Calculated properties

When the gas-phase oxidative-addition pathway from NiCl₂ + CH₃OH to NiH(CH₃O)Cl₂ is calculated with ωB97X-D3(BJ) (remark: a species has a lower, rearranged form; a species is a high-lying triplet, not what would really form), the O–H distance in the product (broken bond) is 3.45 angstrom, the Mayer bond order of the broken O-H bond in the product is 0.03, the new Ni–O bond length in the product is 2.04 angstrom, the Ni–O Mayer bond order in the product (new bond) is 0.33, the new Ni–H bond length in the product is 1.41 angstrom and the Ni–H Mayer bond order in the product (new bond) is 0.81.
When the gas-phase oxidative addition CuCp + CH3OH → CuH(CH3O)Cp is calculated with ωB97X-D3(BJ) (remark: a species has a lower, rearranged form), the O–H distance in the product (broken bond) is 2.45 angstrom, the Mayer bond order of the broken O-H bond in the product is 0.05, the new Cu–O bond length in the product is 1.78 angstrom, the Cu–O Mayer bond order in the product (new bond) is 0.87, the new Cu–H bond length in the product is 1.44 angstrom and the Cu–H Mayer bond order in the product (new bond) is 0.79.
When the gas-phase oxidative addition RuCl4 + H2O → RuH(OH)Cl4 is calculated with ωB97X-D3(BJ), the length of the reacting O–H bond in the second reactant is 0.96 angstrom, the Mayer bond order (MBO) of the reactive O–H bond in the second reactant is 1.00 and the O Hirshfeld charge (reactant 2) is -0.33 e.